First-principles data

At the transition-state theory on ωB97M-V//r2SCAN+rVV10 level, the reaction PH3(g) → PH2* + H* (dissociative adsorption; PH2 goes to the Ga atom and H to the P atom) at two bonded surface atoms (bare Ga and bare P) on GaAs(110) clean surface (1.35 nm² cell) (remark: r2SCAN+rVV10 missed its lab check on barriers) shows a decadic logarithm of the rate per available site in 1/s, from the gas phase over the barrier, at 1 Torr and 400 °C of -3.1, a decadic logarithm of the rate per available site in 1/s, from the gas phase over the barrier, at 1 Torr and 550 °C of -2.0, a decadic logarithm of the rate per available site in 1/s, from the gas phase over the barrier, at 1 Torr and 700 °C of -1.3, a base-10 logarithm of the rate constant (s⁻¹) at 400 °C, with the adsorbed state as the initial state of 1.6, a base-10 logarithm of the rate constant (s⁻¹) at 550 °C, with the adsorbed state as the initial state of 3.5 and a base-10 logarithm of the rate constant (s⁻¹) at 700 °C, with the adsorbed state as the initial state of 4.9.
At the transition-state theory on rev-vdW-DF2//r2SCAN+rVV10 level, the reaction O-H* + Ge2H6 → O-GeH3* + GeH4 (first ligand exchange; GeH3 = germyl) on hydroxylated α-Al2O3(0001) surface bearing 15.3 bridging OH per nm² (1.37 nm² cell) (remark: r2SCAN+rVV10 missed its lab check on barriers) shows a decadic logarithm of the rate of passage over the barrier (s⁻¹ per empty site) starting from gas at 1 Torr and 100 °C of -16.0, a decadic logarithm of the rate of passage over the barrier (s⁻¹ per empty site) starting from gas at 1 Torr and 200 °C of -12.3, a decadic logarithm of the rate of passage over the barrier (s⁻¹ per empty site) starting from gas at 1 Torr and 300 °C of -9.9, a decadic logarithm of the rate of passage over the barrier (s⁻¹ per empty site) starting from gas at 1 Torr and 400 °C of -8.2, a log_10 k(100 °C) for barrier crossing by the adsorbed reactant (k in s⁻¹) of -9.2 and a log_10 k(200 °C) for barrier crossing by the adsorbed reactant (k in s⁻¹) of -4.7.
At the transition-state theory on RPBE//r2SCAN+rVV10 level, the etch step CHF3(g) → CHF2 (on 1 As) + F (on 1 Ga) (CHF3 breaking its C-F bond) on clean In0.5Ga0.5As(110) (1.46 nm² cell) (remark: not checked against measurements; the alloy is an ordered stand-in) shows a log base 10 of the number of barrier crossings per second per open site from the gas at 25 °C and 1 Torr of -25.5, a log base 10 of the number of barrier crossings per second per open site from the gas at 250 °C and 1 Torr of -13.8 and a log base 10 of the number of barrier crossings per second per open site from the gas at 600 °C and 1 Torr of -7.4.
At the transition-state theory on HSE06-D3(BJ)//r2SCAN+rVV10 level, the etch step (*O)3Si(NH2) + HCl(g) → (*O)3SiCl + NH3(g) (HCl replacing NH2) on α-cristobalite SiO2(101) surface with 4.9 NH2 groups per nm² (1.63 nm² cell) (remark: r2SCAN+rVV10 missed its lab check on barriers; a higher saddle may lie on the way; a lower path may exist; the saddle covers only a later part of the step; the surface is metastable, as it has a lower form) shows a log base 10 of the number of barrier crossings per second per open site from the gas at 250 °C and 1 Torr of -3.2 and a log base 10 of the number of barrier crossings per second per open site from the gas at 600 °C and 1 Torr of -0.8.
At the transition-state theory on HSE06-D3(BJ)//r2SCAN+rVV10 level, the reaction PH3(g) + CH3* → PH2* + CH4(g) (exchange with a surface group; the molecule's H atom bonds to the surface group's C atom, and the rest of the molecule stays on the surface) at a surface Ga atom on otherwise clean A-face GaAs(111) in the 2×2 reconstruction (a neighbouring As bears H, 1.66 nm² cell) (remark: not checked against measurements) shows a decadic logarithm of the rate per available site in 1/s, from the gas phase over the barrier, at 1 Torr and 400 °C of -1.1, a decadic logarithm of the rate per available site in 1/s, from the gas phase over the barrier, at 1 Torr and 550 °C of -0.5, a decadic logarithm of the rate per available site in 1/s, from the gas phase over the barrier, at 1 Torr and 700 °C of -0.1, a base-10 logarithm of the rate constant (s⁻¹) at 400 °C, with the adsorbed state as the initial state of 3.6, a base-10 logarithm of the rate constant (s⁻¹) at 550 °C, with the adsorbed state as the initial state of 5.1 and a base-10 logarithm of the rate constant (s⁻¹) at 700 °C, with the adsorbed state as the initial state of 6.1.
At the transition-state theory on RPBE//r2SCAN+rVV10 level, the ligand transfer Cl* + CF3COOH → CF3COO* + HCl, which hands CF3COO to a top Co atom (originally bonded to 5 Cl) on (10-14) CoCl2 (1.49 nm² cell) (remark: r2SCAN+rVV10 missed its lab check on barriers; a lower path may exist) shows a log10 of the rate in s⁻¹ at which a free site reacts over the barrier with the gas at 1 Torr, 150 °C of -10.4, a log10 of the rate in s⁻¹ at which a free site reacts over the barrier with the gas at 1 Torr, 250 °C of -8.5, a log10 of the rate in s⁻¹ at which a free site reacts over the barrier with the gas at 1 Torr, 350 °C of -7.1 and a base-10 logarithm of the forward rate constant in s⁻¹ at 150 °C, with the adsorbed state as the initial state of 1.2.
According to transition-state theory on HSE06-D3(BJ)//r2SCAN+rVV10, the etch step (*Si)(*SiH)2Si• + BCl3(g) → (*Si)(*SiH)2SiCl + BCl2(g) (the dangling bond taking Cl from BCl3) on Si(110) with a single hydrogen atom chemisorbed on each first-layer silicon atom (1.25 nm² cell) (remark: this method missed its lab check on barriers; semilocal DFT tends to lower or remove radicals' barriers; the products lie above the transition state) has a log base 10 of the number of barrier crossings per second per open site from the gas at 25 °C and 1 Torr of -10.0, a log base 10 of the number of barrier crossings per second per open site from the gas at 250 °C and 1 Torr of -4.7, a log base 10 of the number of barrier crossings per second per open site from the gas at 600 °C and 1 Torr of -1.7, a log10 of the forward rate constant (s⁻¹) at 25 °C, starting from the adsorbed reactant of -4.7, a log10 of the forward rate constant (s⁻¹) at 250 °C, starting from the adsorbed reactant of 2.7 and a log10 of the forward rate constant (s⁻¹) at 600 °C, starting from the adsorbed reactant of 6.7.
According to transition-state theory on r2SCAN+rVV10, the reaction OH* + NH3 → NH2* + H2O (surface group's replacement) on amorphous InGaZnO4 with 6.9 OH per nm² (1.16 nm² cell) (remark: not checked against measurements; a higher saddle may lie on the way; one patch of a glass that a learned potential made; the barrier may be largely the molecule's release from another site; the products lie above the transition state) has a decadic logarithm of the rate of passage over the barrier (s⁻¹ per empty site) starting from gas at 1 Torr and 200 °C of 3.5, a decadic logarithm of the rate of passage over the barrier (s⁻¹ per empty site) starting from gas at 1 Torr and 300 °C of 3.2, a decadic logarithm of the rate of passage over the barrier (s⁻¹ per empty site) starting from gas at 1 Torr and 400 °C of 2.9, a log_10 k(100 °C) for barrier crossing by the adsorbed reactant (k in s⁻¹) of 1.9, a log_10 k(200 °C) for barrier crossing by the adsorbed reactant (k in s⁻¹) of 4.1 and a log_10 k(300 °C) for barrier crossing by the adsorbed reactant (k in s⁻¹) of 5.5.
At the transition-state theory on r2SCAN+rVV10 level, the etch step (*C)2CF2 + H(g) → (*C)CHF2 + *C• (H• breaking the C-C back bond; once the site has reacted with 1 F2) on F-terminated diamond(100)-(2×1) with one F per dimer atom (1.01 nm² cell) (remark: this method missed its lab check on barriers; semilocal DFT tends to lower or remove radicals' barriers) shows a log10 of the rate in s⁻¹ at which a free site reacts over the barrier with the gas at 1 Torr, 25 °C of -19.8, a log10 of the rate in s⁻¹ at which a free site reacts over the barrier with the gas at 1 Torr, 250 °C of -9.2 and a log10 of the rate in s⁻¹ at which a free site reacts over the barrier with the gas at 1 Torr, 600 °C of -3.6.
At the transition-state theory on ωB97M-V//r2SCAN+rVV10 level, the reaction S-H* + InMe3 → S-InMe2* + CH4 (first ligand exchange) on Ge(100)-(2×1) with one SH and one H per dimer, all SH on the same side of the dimer row (1.28 nm² cell) (remark: r2SCAN+rVV10 missed its lab check on barriers) shows a decadic logarithm of the rate per available site in 1/s, from the gas phase over the barrier, at 1 Torr and 100 °C of -2.0, a decadic logarithm of the rate per available site in 1/s, from the gas phase over the barrier, at 1 Torr and 200 °C of -1.7, a decadic logarithm of the rate per available site in 1/s, from the gas phase over the barrier, at 1 Torr and 300 °C of -1.5, a decadic logarithm of the rate per available site in 1/s, from the gas phase over the barrier, at 1 Torr and 400 °C of -1.3, a base-10 logarithm of the rate constant (s⁻¹) at 100 °C, with the adsorbed state as the initial state of 1.8 and a base-10 logarithm of the rate constant (s⁻¹) at 200 °C, with the adsorbed state as the initial state of 4.1.
According to transition-state theory on r2SCAN+rVV10, the reaction O2 → O* + O* (dissociative adsorption) on Pt(111) clean surface (1.07 nm² cell) (remark: this method missed its lab check on barriers; its electronic state is in doubt) has a decadic logarithm of the rate per available site in 1/s, from the gas phase over the barrier, at 1 Torr and 200 °C of 4.9, a decadic logarithm of the rate per available site in 1/s, from the gas phase over the barrier, at 1 Torr and 300 °C of 4.4, a decadic logarithm of the rate per available site in 1/s, from the gas phase over the barrier, at 1 Torr and 400 °C of 4.1, a base-10 logarithm of the rate constant (s⁻¹) at 100 °C, with the adsorbed state as the initial state of 7.0, a base-10 logarithm of the rate constant (s⁻¹) at 200 °C, with the adsorbed state as the initial state of 8.4 and a base-10 logarithm of the rate constant (s⁻¹) at 300 °C, with the adsorbed state as the initial state of 9.3.
At the transition-state theory on rev-vdW-DF2//r2SCAN+rVV10 level, the reaction O-H* + Si2H6 → O-SiH3* + SiH4 (first ligand exchange) on hydroxylated m-HfO2(-111) (2.3 terminal OH nm⁻², 2.3 bridging OH nm⁻²) (1.31 nm² cell) (remark: r2SCAN+rVV10 missed its lab check on barriers) shows a decadic logarithm of the rate of passage over the barrier (s⁻¹ per empty site) starting from gas at 1 Torr and 100 °C of -2.0, a decadic logarithm of the rate of passage over the barrier (s⁻¹ per empty site) starting from gas at 1 Torr and 200 °C of -1.5, a decadic logarithm of the rate of passage over the barrier (s⁻¹ per empty site) starting from gas at 1 Torr and 300 °C of -1.1, a decadic logarithm of the rate of passage over the barrier (s⁻¹ per empty site) starting from gas at 1 Torr and 400 °C of -0.8, a log_10 k(100 °C) for barrier crossing by the adsorbed reactant (k in s⁻¹) of 1.5 and a log_10 k(200 °C) for barrier crossing by the adsorbed reactant (k in s⁻¹) of 3.7.
At the transition-state theory on rev-vdW-DF2//r2SCAN+rVV10 level, the reaction AsH3(g) → AsH2* + H* (dissociative adsorption; AsH2 goes to the In atom and H to the As atom) at two bonded surface atoms (bare In and bare As) on InAs(110) clean surface (1.57 nm² cell) (remark: r2SCAN+rVV10 missed its lab check on barriers) shows a decadic logarithm of the rate per available site in 1/s, from the gas phase over the barrier, at 1 Torr and 400 °C of -2.7, a decadic logarithm of the rate per available site in 1/s, from the gas phase over the barrier, at 1 Torr and 550 °C of -1.6, a decadic logarithm of the rate per available site in 1/s, from the gas phase over the barrier, at 1 Torr and 700 °C of -0.9, a base-10 logarithm of the rate constant (s⁻¹) at 400 °C, with the adsorbed state as the initial state of 4.2, a base-10 logarithm of the rate constant (s⁻¹) at 550 °C, with the adsorbed state as the initial state of 5.7 and a base-10 logarithm of the rate constant (s⁻¹) at 700 °C, with the adsorbed state as the initial state of 6.7.
At the transition-state theory on HSE06-D3(BJ)//r2SCAN+rVV10 level, the ligand transfer F* + SiHCl(CH3)2 → H* + SiFCl(CH3)2, which hands H to a top Zn atom (originally bonded to 5 F) on ZnF2(110) (1.65 nm² cell) (remark: r2SCAN+rVV10 missed its lab check on barriers; a lower path may exist; the barrier may be largely the molecule's release from another site) shows a log10 of the rate in s⁻¹ at which a free site reacts over the barrier with the gas at 1 Torr, 150 °C of -4.2, a log10 of the rate in s⁻¹ at which a free site reacts over the barrier with the gas at 1 Torr, 250 °C of -3.4, a log10 of the rate in s⁻¹ at which a free site reacts over the barrier with the gas at 1 Torr, 350 °C of -2.8, a base-10 logarithm of the forward rate constant in s⁻¹ at 150 °C, with the adsorbed state as the initial state of -4.0, a base-10 logarithm of the forward rate constant in s⁻¹ at 250 °C, with the adsorbed state as the initial state of -1.0 and a base-10 logarithm of the forward rate constant in s⁻¹ at 350 °C, with the adsorbed state as the initial state of 1.1.
At the transition-state theory on rev-vdW-DF2//r2SCAN+rVV10 level, the etch step (*Si)GeF3 + HF(g) → *SiH + GeF4(g) (HF breaking the last Ge-Si back bond; once the site has reacted with 2 F2) on Si0.5Ge0.5(100)-(2×1), with one F on each dimer atom (at the Ge that starts bonded to F at 1.70, F at 1.76, F at 1.76, F at 2.27 and Si at 2.37 Å, whose 2.37 Å bond breaks, 1.22 nm² cell) (remark: r2SCAN+rVV10 missed its lab check on barriers; one random arrangement of the alloy) shows a log base 10 of the number of barrier crossings per second per open site from the gas at 25 °C and 1 Torr of -23.4, a log base 10 of the number of barrier crossings per second per open site from the gas at 250 °C and 1 Torr of -12.3, a log base 10 of the number of barrier crossings per second per open site from the gas at 600 °C and 1 Torr of -6.3, a log10 of the forward rate constant (s⁻¹) at 25 °C, starting from the adsorbed reactant of -17.6 and a log10 of the forward rate constant (s⁻¹) at 250 °C, starting from the adsorbed reactant of -4.8.
At the transition-state theory on RPBE//r2SCAN+rVV10 level, the reaction O-TaCl4* + H2O → O-TaCl3(OH)* + HCl (co-reactant's ligand exchange; following O-H* + TaCl5 → O-TaCl4* + HCl; the grafted Ta is bonded to one O of the surface; one surface proton has also moved) on amorphous Ta2O5 with 4.7 OH per nm² (1.27 nm² cell) (remark: r2SCAN+rVV10 missed its lab check on barriers; one patch of a glass that a learned potential made; the barrier may be largely the molecule's release from another site; the products lie above the transition state; the reference surface relaxed to a lower form) shows a decadic logarithm of the rate of passage over the barrier (s⁻¹ per empty site) starting from gas at 1 Torr and 200 °C of -0.6, a decadic logarithm of the rate of passage over the barrier (s⁻¹ per empty site) starting from gas at 1 Torr and 300 °C of -0.2, a decadic logarithm of the rate of passage over the barrier (s⁻¹ per empty site) starting from gas at 1 Torr and 400 °C of 0.1, a log_10 k(100 °C) for barrier crossing by the adsorbed reactant (k in s⁻¹) of 5.0, a log_10 k(200 °C) for barrier crossing by the adsorbed reactant (k in s⁻¹) of 6.4 and a log_10 k(300 °C) for barrier crossing by the adsorbed reactant (k in s⁻¹) of 7.4.
According to transition-state theory on rev-vdW-DF2//r2SCAN+rVV10, the reaction N-H* + WF6 → N-WF5* + HF (first ligand exchange) on (10-10) face of GaN with all outermost Ga singly NH2-terminated and all outermost N singly H-terminated (0.99 nm² cell) (remark: r2SCAN+rVV10 missed its lab check on barriers; other bonds change too) has a decadic logarithm of the rate of passage over the barrier (s⁻¹ per empty site) starting from gas at 1 Torr and 400 °C of 3.9, a log_10 k(100 °C) for barrier crossing by the adsorbed reactant (k in s⁻¹) of 3.1, a log_10 k(200 °C) for barrier crossing by the adsorbed reactant (k in s⁻¹) of 5.2, a log_10 k(300 °C) for barrier crossing by the adsorbed reactant (k in s⁻¹) of 6.6 and a log_10 k(400 °C) for barrier crossing by the adsorbed reactant (k in s⁻¹) of 7.6.
According to transition-state theory on rev-vdW-DF2//r2SCAN+rVV10, the etch step CH3F(g) → CH3 (on 3 Ni) + F (on 3 Ni) (CH3F breaking its C-F bond) on bare Ni(111) surface (0.83 nm² cell) (remark: not checked against measurements) has a log10 of the rate in s⁻¹ at which a free site reacts over the barrier with the gas at 1 Torr, 25 °C of -12.7, a log10 of the rate in s⁻¹ at which a free site reacts over the barrier with the gas at 1 Torr, 250 °C of -5.6, a log10 of the rate in s⁻¹ at which a free site reacts over the barrier with the gas at 1 Torr, 600 °C of -1.5, a base-10 logarithm of the forward rate constant in s⁻¹ at 25 °C, with the adsorbed state as the initial state of -4.9 and a base-10 logarithm of the forward rate constant in s⁻¹ at 250 °C, with the adsorbed state as the initial state of 3.0.
At the transition-state theory on HSE06-D3(BJ)//r2SCAN+rVV10 level, the ligand transfer O* + POCl3 → O-POCl2* + Cl*, which hands Cl to a top Mo atom (originally bonded to 6 O) on bare α-MoO3(010) (1.29 nm² cell) (remark: not checked against measurements; the slab may be too thin) shows a log10 of the rate in s⁻¹ at which a free site reacts over the barrier with the gas at 1 Torr, 150 °C of -22.2, a log10 of the rate in s⁻¹ at which a free site reacts over the barrier with the gas at 1 Torr, 250 °C of -17.9, a log10 of the rate in s⁻¹ at which a free site reacts over the barrier with the gas at 1 Torr, 350 °C of -14.9, a base-10 logarithm of the forward rate constant in s⁻¹ at 150 °C, with the adsorbed state as the initial state of -16.2, a base-10 logarithm of the forward rate constant in s⁻¹ at 250 °C, with the adsorbed state as the initial state of -10.8 and a base-10 logarithm of the forward rate constant in s⁻¹ at 350 °C, with the adsorbed state as the initial state of -7.2.
According to transition-state theory on HSE06-D3(BJ)//r2SCAN+rVV10, the ligand transfer F* + Hacac → acac* + HF, which hands acac to a top Ca atom (originally bonded to 7 F) on (111) CaF2 (1.52 nm² cell) (remark: r2SCAN+rVV10 missed its lab check on barriers; a lower path may exist; the products lie above the transition state) has a log10 of the rate in s⁻¹ at which a free site reacts over the barrier with the gas at 1 Torr, 150 °C of 1.1, a log10 of the rate in s⁻¹ at which a free site reacts over the barrier with the gas at 1 Torr, 250 °C of 0.8, a log10 of the rate in s⁻¹ at which a free site reacts over the barrier with the gas at 1 Torr, 350 °C of 0.7, a base-10 logarithm of the forward rate constant in s⁻¹ at 150 °C, with the adsorbed state as the initial state of 4.4, a base-10 logarithm of the forward rate constant in s⁻¹ at 250 °C, with the adsorbed state as the initial state of 5.9 and a base-10 logarithm of the forward rate constant in s⁻¹ at 350 °C, with the adsorbed state as the initial state of 7.0.
At the transition-state theory on r2SCAN+rVV10 level, the reaction H2(g) + C2H5* → H* + C2H6(g) (exchange with a surface group; the molecule's H atom bonds to the surface group's C atom, and the rest of the molecule stays on the surface) at a surface Al atom on otherwise H-covered AlN(0001) (H on three top atoms in four, a neighbouring Al bears H, 1.00 nm² cell) (remark: not checked against measurements; a higher saddle may lie on the way) shows a decadic logarithm of the rate per available site in 1/s, from the gas phase over the barrier, at 1 Torr and 1100 °C of 2.1, a decadic logarithm of the rate per available site in 1/s, from the gas phase over the barrier, at 1 Torr and 1350 °C of 2.5 and a decadic logarithm of the rate per available site in 1/s, from the gas phase over the barrier, at 1 Torr and 1600 °C of 2.7.
At the transition-state theory on HSE06-D3(BJ)//r2SCAN+rVV10 level, the reaction As(CH3)3(g) → As(CH3)2* + CH3* (dissociative adsorption; As(CH3)2 goes to the P atom and CH3 to the In atom) at the two atoms of one dimer (bare In and bare P) on clean InP(001)-2×4 reconstruction with mixed dimers (2.77 nm² cell) (remark: r2SCAN+rVV10 missed its lab check on barriers) shows a decadic logarithm of the rate of passage over the barrier (s⁻¹ per empty site) starting from gas at 1 Torr and 400 °C of -5.3, a decadic logarithm of the rate of passage over the barrier (s⁻¹ per empty site) starting from gas at 1 Torr and 550 °C of -3.9, a decadic logarithm of the rate of passage over the barrier (s⁻¹ per empty site) starting from gas at 1 Torr and 700 °C of -2.9, a log_10 k(400 °C) for barrier crossing by the adsorbed reactant (k in s⁻¹) of -1.5, a log_10 k(550 °C) for barrier crossing by the adsorbed reactant (k in s⁻¹) of 1.1 and a log_10 k(700 °C) for barrier crossing by the adsorbed reactant (k in s⁻¹) of 2.9.
At the transition-state theory on RPBE//r2SCAN+rVV10 level, the reaction N-H* + MoO2Cl2 → N-MoO2Cl* + HCl (first ligand exchange) on θ-TaN(0001) terminated by a full layer of NH at the sites of the next N layer (0.89 nm² cell) (remark: r2SCAN+rVV10 missed its lab check on barriers; a higher saddle may lie on the way; a lower path may exist; its electronic state is in doubt) shows a decadic logarithm of the rate per available site in 1/s, from the gas phase over the barrier, at 1 Torr and 100 °C of -22.4, a decadic logarithm of the rate per available site in 1/s, from the gas phase over the barrier, at 1 Torr and 200 °C of -17.7, a decadic logarithm of the rate per available site in 1/s, from the gas phase over the barrier, at 1 Torr and 300 °C of -14.5 and a decadic logarithm of the rate per available site in 1/s, from the gas phase over the barrier, at 1 Torr and 400 °C of -12.3.
According to transition-state theory on rev-vdW-DF2//r2SCAN+rVV10, the ligand transfer F* + Ga(CH3)3 → CH3* + GaF(CH3)2, which hands CH3 to a top Zr atom (originally bonded to 6 F) on β-phase ZrF4(100) (1.54 nm² cell) (remark: r2SCAN+rVV10 missed its lab check on barriers; a higher saddle may lie on the way; a lower path may exist; the products lie above the transition state) has a log10 of the rate in s⁻¹ at which a free site reacts over the barrier with the gas at 1 Torr, 150 °C of 3.3, a log10 of the rate in s⁻¹ at which a free site reacts over the barrier with the gas at 1 Torr, 250 °C of 2.4, a log10 of the rate in s⁻¹ at which a free site reacts over the barrier with the gas at 1 Torr, 350 °C of 1.8, a base-10 logarithm of the forward rate constant in s⁻¹ at 150 °C, with the adsorbed state as the initial state of 10.3, a base-10 logarithm of the forward rate constant in s⁻¹ at 250 °C, with the adsorbed state as the initial state of 10.7 and a base-10 logarithm of the forward rate constant in s⁻¹ at 350 °C, with the adsorbed state as the initial state of 10.9.